Computed values

| Crystal | Space group | Case | Functional | Remark | Huang–Rhys factor for lattice relaxation after the charge-state change -1 → 0, evaluated in charge state 0 | Effective phonon frequency ħΩ for charge state 0 in the 0/-1 configuration coordinate diagram [meV] | Huang–Rhys factor for lattice relaxation after the charge-state change 0 → -1, evaluated in charge state -1 | Effective phonon frequency ħΩ for charge state -1 in the 0/-1 configuration coordinate diagram [meV] |
|---|---|---|---|---|---|---|---|---|
| hexagonal La₂O₃ | P3̄m1, trigonal | Cr_La defect, total spin moment of 3 μB in the 0 charge state and 4 μB in the -1 charge state | DFT (r2SCAN) | one vibration describes it poorly; such values missed their lab check | 42 | 35 | 58 | 24 |